Simulation summary

| crystal | space group | method | largest atomic moment [μB] | magnetisation [T] | lead of parallel spins over the best other order [meV per magnetic atom] |
|---|---|---|---|---|---|
| SnCrF7 | C2221 | r2SCAN+U+rVV10 | 2.40 | 0.00 | -10 |
| Ni2BaCl6 | Pbcn | r2SCAN+U | 1.69 | 0.00 | -14 |